{"compound": "ScHf2NiCu2Al3", "space_group": "Amm2", "system": "neutral Cu vacancy, 36-atom cell", "method": "HSE", "electronic density of states near the Fermi level (within about 0.4 eV) [states/eV per atom]": 0.440}
{"compound": "Sn2Ga3PtY3", "space_group": "P-62m, no. 189", "method": "optB88-vdW", "theoretical Eg [eV]": 0.00}
{"compound": "GaBP2 (11-20) surface", "space_group": "P3m1, no. 156", "system": "5.2 Å thick film", "method": "MS0", "IP [eV]": 5.46}
{"compound": "Cu4Ni4Sr3", "space_group": "I-42m, no. 121", "system": "cobalt replacing copper (Co_Cu), sublattice concentration 1/12", "method": "r²SCAN", "electronic density of states near the Fermi level (within about 0.4 eV) [states/eV per atom]": 0.474, "spin polarisation near the Fermi level [%]": -21.42, "total magnetic moment per cell [Bohr magnetons]": 2.821, "maximum atom-resolved spin moment [Bohr magnetons]": 2.058}